Task: estimate the HSE06 result for a nearest-neighbor Si<sub>Al</sub>–N<sub>O</sub> pair in rhombohedral lanthanum aluminate (remark: N_O–Si_Al(+5) may not be converged).
Answer: transition level (5+/4+) above E<sub>v</sub> 0.21 eV and transition level (5+/4+) below E<sub>c</sub> 5.25 eV